DFT results

r²SCAN run on ordered Zr₀.₂₅Ti₀.₇₅As (space group P3m1) finished: calculated band gap = 0.00 eV
r²SCAN run on LaRh₆GeSi₃ (space group P-6m2) finished: calculated band gap = 0.00 eV
r²SCAN+rVV10 run on Tl₃PuSb₂Te₆ (space group C2/m) finished: calculated band gap = 0.59 eV
r²SCAN run on NaLiHgO2 (space group P3m1) finished: calculated band gap = 0.54 eV